DFT results

Compound & Space group & System & Theory & Remark & Result \\
\hline
Zn3MnS4 & I-42m & - & HSE06 & - & calculated bandgap 3.32 eV \\
lutetium orthotantalate (LuTaO4) & P2/c & - & r2SCAN & - & calculated Kane energy at the minimum direct band gap 0.48 eV \\
Fe13O15 & P-1 & - & r²SCAN+U & - & max. atomic moment 3.95 μ_B; magnetisation μ_0M 0.00 T; energetic preference for ferromagnetism over the lowest-lying alternative ordering -65 meV per magnetic atom \\
Pd8Fe & I4/mmm & - & r2SCAN & - & max. atomic moment 3.60 μ_B; magnetisation μ_0M 0.56 T; unsigned degree of spin polarisation at E_F 65 %; energetic preference for ferromagnetism over the lowest-lying alternative ordering 110 meV per magnetic atom \\
Co4Ti3Mg & R-3m & (01-18) face & r2SCAN & - & surface energy γ 2.28 J m⁻² \\
Na3BP2 & P21/c & - & HSE06 & - & calculated bandgap 2.61 eV \\
ZnSb2 & I4122 & - & r²SCAN+rVV10 & - & r2SCAN BTE mean free path Λ_50 at 50% thermal conductivity accumulation at 300 K 38.6 nm; relative weight of four-phonon processes in the scattering of heat-conducting phonons at 300 K (r2SCAN Boltzmann transport) 12.0 % \\
Sn2Ni2Pr & I4/mmm & - & r²SCAN+rVV10 & 4f levels left out & calculated bandgap 0.00 eV \\
Ni2ScSi3 & I4/mmm & - & PBEsol & - & formation enthalpy -0.74 eV atom⁻¹ \\
TlNa4 & I4/m & - & r2SCAN & the magnetic order is undecided & max. atomic moment 0.14 μ_B; magnetisation μ_0M 0.02 T; unsigned degree of spin polarisation at E_F 19 %; energetic preference for ferromagnetism over the lowest-lying alternative ordering 3 meV per magnetic atom \\
FePS & P21/c & - & HSE06, without spin-orbit coupling & - & calculated energy gap of the photodiode's absorbing layer 1.19 eV \\
MgSnSb2 & I41/amd & - & r²SCAN+rVV10 & - & volumetric mass density 5.92 g/cm3; signed distance to the hull of all other phases (positive above) 122 meV/atom; E_coh per atom 2.81 eV atom⁻¹; density of states at the Fermi level 0.64 per eV per atom \\